DFT results

Task: estimate the r2SCAN+rVV10 result for Ni16Mg6Si7 in Fm-3m, cubic.
Answer: cell volume per atom 12.0 A^3/atom